Task: estimate the r2SCAN + T-matrix and Boltzmann transport result for In-site Co in ZnInGaO$_4$ in R3m, #160 (ordered model, charge +1, 1 unpaired electron, no free-carrier scattering, 1e20 defects/cm³, averaged over directions) (remark: this method missed its lab check on dopants that give free carriers; the defect's scattering is probably a little low; leaves out scattering by the defect's spin or reorientation; the change in the bonds probably reaches beyond the atoms calculated; the real, disordered material conducts heat much less well; probably a little high, from the phonon mesh).
Answer: lattice thermal conductivity suppression (1 − κ$_L$/κ$_L$,0) at room temperature 11 % and extra thermal resistivity at room temperature 5.1 m K/kW

Task: estimate the PBEsol (partly with r2SCAN force constants) + T-matrix and Boltzmann transport result for Cr on B's site in zinc-blende BP in F-43m (charge -1, no free-carrier scattering, 1e20 defects/cm³) (remark: the same calculation in r2SCAN missed its lab check on dopants that give free carriers; from a small supercell, whose images affect the defect strongly).
Answer: lattice thermal conductivity suppression (1 − κ$_L$/κ$_L$,0) at room temperature 67 % and extra thermal resistivity at room temperature 4.0 m K/kW

Q: What does r2SCAN + T-matrix and Boltzmann transport give for Zn-site Al in ZnSe (charge +1, no free-carrier scattering, 1e20 defects/cm³) (remark: this method missed its lab check on dopants that give free carriers; the defect's scattering is probably a little low)?
A: The lattice thermal conductivity suppression (1 − κ$_L$/κ$_L$,0) at room temperature is 12 % and the extra thermal resistivity at room temperature is 7.9 m K/kW.

Task: estimate the r2SCAN + T-matrix and Boltzmann transport result for an interstitial As atom in 4H-SiC (4H polytype, neutral, 1 unpaired electron, 1e20 defects/cm³, averaged over directions) (remark: this method missed its lab check; leaves out scattering by the defect's spin or reorientation).
Answer: lattice thermal conductivity suppression (1 − κ$_L$/κ$_L$,0) at room temperature 67 % and extra thermal resistivity at room temperature 4.7 m K/kW

Task: estimate the PBEsol (partly with r2SCAN force constants) + T-matrix and Boltzmann transport result for the antimony monovacancy (V_Sb) in AlSb (charge +1, no free-carrier scattering, 1e20 defects/cm³) (remark: the same calculation in r2SCAN missed its lab check on dopants that give free carriers; the defect's scattering is probably a little low; a lower structure may have been missed; this charge state may not be the stable one; rough, as an atom is too loosely held to be harmonic).
Answer: lattice thermal conductivity suppression (1 − κ$_L$/κ$_L$,0) at room temperature 75 % and extra thermal resistivity at room temperature 72 m K/kW

Task: estimate the r2SCAN + T-matrix and Boltzmann transport result for interstitial Fe in MgO in Fm-3m (charge +3, 5 unpaired electrons, no free-carrier scattering, 1e20 defects/cm³) (remark: this method missed its lab check on dopants that give free carriers; the defect's scattering is probably a little low; leaves out scattering by the defect's spin or reorientation).
Answer: lattice thermal conductivity suppression (1 − κ$_L$/κ$_L$,0) at room temperature 45 % and extra thermal resistivity at room temperature 15 m K/kW

Q: What does r2SCAN + T-matrix and Boltzmann transport give for an interstitial P atom in c-In$_2$O$_3$ (charge +5, no free-carrier scattering, 1e20 defects/cm³) (remark: this method missed its lab check on dopants that give free carriers; the defect's scattering is probably a little low; rough, as an atom is too loosely held to be harmonic)?
A: The lattice thermal conductivity suppression (1 − κ$_L$/κ$_L$,0) at room temperature is 60 % and the extra thermal resistivity at room temperature is 110 m K/kW.

Q: What does PBEsol (partly with r2SCAN force constants) + T-matrix and Boltzmann transport give for a Na substitutional in Ge (charge -3, Na relaxed off the site, like an interstitial beside a vacancy, no free-carrier scattering, 1e20 defects/cm³) (remark: the same calculation in r2SCAN missed its lab check on dopants that give free carriers; from a small supercell, whose images affect the defect strongly; the host's gap nearly or wholly closes in this functional; rough, as an atom is too loosely held to be harmonic; sensitive to a small gap between the defect's levels)?
A: The lattice thermal conductivity suppression (1 − κ$_L$/κ$_L$,0) at room temperature is 61 % and the extra thermal resistivity at room temperature is 31 m K/kW.

Q: What does HSE06 (partly with r2SCAN force constants) + T-matrix and Boltzmann transport give for Si-site Cd in β-Si$_3$N$_4$ (charge -2, no free-carrier scattering, 1e20 defects/cm³, averaged over directions) (remark: the same calculation in r2SCAN missed its lab check on dopants that give free carriers; the defect's scattering is probably a little low; this method makes the pure crystal's conductivity far too high; a defect's relative effect may be much too large)?
A: The lattice thermal conductivity suppression (1 − κ$_L$/κ$_L$,0) at room temperature is 73 %.

Task: estimate the r2SCAN + T-matrix and Boltzmann transport result for an interstitial C atom in zincblende Ge$_{0.5}$Si$_{0.5}$ in F$\bar{4}$3m, #216 (ordered model, charge +1, 1 unpaired electron, no free-carrier scattering, 1e20 defects/cm³) (remark: this method missed its lab check on dopants that give free carriers; leaves out scattering by the defect's spin or reorientation; the real, disordered material conducts heat much less well).
Answer: lattice thermal conductivity suppression (1 − κ$_L$/κ$_L$,0) at room temperature 64 % and extra thermal resistivity at room temperature 14 m K/kW

Q: What does r2SCAN + T-matrix and Boltzmann transport give for Be-site C in wurtzite BeO (charge -2, C relaxed off the site, like an interstitial beside a vacancy, no free-carrier scattering, 1e20 defects/cm³, averaged over directions) (remark: this method missed its lab check on dopants that give free carriers; the defect's scattering is probably a little low)?
A: The lattice thermal conductivity suppression (1 − κ$_L$/κ$_L$,0) at room temperature is 66 % and the extra thermal resistivity at room temperature is 5.4 m K/kW.

Task: estimate the HSE06 (partly with r2SCAN force constants) + T-matrix and Boltzmann transport result for O-site P in tetragonal rutile SnO$_2$ (charge +3, P relaxed off the site, like an interstitial beside a vacancy, no free-carrier scattering, 1e20 defects/cm³, averaged over directions) (remark: the same calculation in r2SCAN missed its lab check on dopants that give free carriers; the defect's scattering is probably a little low).
Answer: lattice thermal conductivity suppression (1 − κ$_L$/κ$_L$,0) at room temperature 56 % and extra thermal resistivity at room temperature 27 m K/kW